CoAu5Al2Bi2 [P3m1, no. 156] | PBEsol | formation energy -0.02 eV per atom
Mo2Ir3Au3 [Pmmn] | r2SCAN | volume 15.7 Å³ per atom
Ca4H6BrCl [C2/m], +1.5% uniaxial strain along [010] | HSE06 | calculated smallest direct gap 2.780 eV | energy relative to the unstrained cell 0.595 meV/atom | uniaxial stress, positive in tension 0.960 GPa
LaPO4 [I41/a, no. 88] | SOGGA11-X | calculated band gap 9.25 eV; vs lab value: LaPO4 (P21/c): band gap = 8.7 eV
rock-salt HfN [Fm-3m], +1.2% uniaxial strain along [111] | TASK | calculated band gap 0.00 eV; vs lab value: unstrained HfN (Fm-3m): band gap = 0 eV (a metal, no gap)
Mg3MnO4 [Pmmm, no. 47], -0.8% (010) biaxial strain | HSE06 | calculated band gap 3.90 eV
Ni2CuAl4 [C2/m, no. 12] | rev-vdW-DF2 (remark: doubtful: it includes the strain energy of another functional's geometry) | formation energy -0.29 eV per atom
B4N2PAs [P3m1] | r2SCAN | lattice constant a 2.946 Å | lattice constant c 9.871 Å | density 3.964 g/cm³ | mean distance to the nearest neighbour 1.713 Å
Ru2Sb3 [R-3c] | HSE12 | volume 21.1 Å³ per atom
Fe4Pt6CoNi [P4/mmm, no. 123], at a pressure of 6 GPa | r2SCAN | magnetic moment 1.47 μB per atom
Mn2RuGa [P4/mmm, no. 123] | PBEsol (remark: not the ground state) | volume 12.6 Å³ per atom
CsKLiSb [P21/m, no. 11] | PET-MAD-S 1.6+D3(BJ) (machine-learned potential) | formation energy -0.62 eV per atom
Tl2FeSe2 [Ibam] | PET-OMat-S (machine-learned potential) (remark: not the ground state) | lowest optical phonon at the zone centre (negative if imaginary) 24.71 cm⁻¹
CoCu [R-3m, no. 166] | MEAM (force field) | elastic Debye temperature 408.9 K
ordered Ga0.2Al0.8N [I4/m, no. 87], under uniaxial strain of -4.5% in the [100] direction | HSE06 | volume 8.3 Å³ per atom
epsilon-InSe [P-6m2, no. 187], under uniaxial strain of +3.6% in the [11-20] direction | HSE06+D3 | volume 30.5 Å³ per atom
ordered Ba1.5Sr0.5GeO3 [P-3m1, no. 164], fixed Ba3SrSn2O6 cell | HSE06 | mean distance to the nearest neighbour 2.168 Å | mean distance from the Ge site to its 3 nearest neighbours 1.860 Å
HoCoC [P42/mmc, no. 131], at a pressure of 2.5 GPa | SevenNet-l3i5 (machine-learned potential) | volume 14.6 Å³ per atom
MgCu5S5Se [P3m1, no. 156], +0.75% (0001) biaxial strain | PBEsol | density of states within about 0.4 eV of the Fermi level 0.661 states/eV per atom | energy relative to the unstrained cell 0.742 meV/atom | mean in-plane stress, positive in tension 0.895 GPa
CuGaSi2O6 [R3, no. 146], -2% (0001) biaxial strain | HSE06 | calculated smallest direct gap 2.806 eV | energy relative to the unstrained cell 13.08 meV/atom | mean in-plane stress, positive in tension -11.62 GPa
PbMgSeTe [Pmn21] | PBEsol | formation energy -0.71 eV per atom
SrMg2As2O8 [P-3, no. 147] | PBEsol | lowest optical phonon at the zone centre (negative if imaginary) 56.60 cm⁻¹ | mean electronic relative permittivity 2.682 | long-wavelength refractive index (mean over directions) 1.638 | birefringence (extraordinary less ordinary index) -0.003
HfW2O8 [P-3m1] | LDA (remark: doubtful) | hole mass (harmonic mean over directions) 3.456 m_e
MgCd5S3Te3 [P3m1] | r2SCAN | calculated smallest direct gap 0.526 eV
Ir3Co4 [Immm, no. 71], at a pressure of 3 GPa | r2SCAN | magnetic moment 1.43 μB per atom
HfSnS2Se2 [P-3m1, no. 164] | LDA | electron effective mass 0.44 electron masses
HfZr6In [Amm2, no. 38], under uniaxial strain of +0.8% in the [001] direction | PBEsol | volume 22.0 Å³ per atom
Pt3Pb3STe5 [Cm, no. 8] | PBEsol | volume 27.7 Å³ per atom
NaCuBi2O2Se2 [P-4m2, no. 115] | PBEsol | volume 18.1 Å³ per atom
CrTaNbN3 [P3m1, no. 156] | PET-OMat-S (machine-learned potential) | bulk modulus 267 GPa
Sr2ZrSnO6 [Pmm2] | r2SCAN (remark: doubtful) | formation energy -3.06 eV per atom
MgPtO3 [P6322, no. 182] | MACE-MPA-0 (machine-learned potential) | bulk modulus 120 GPa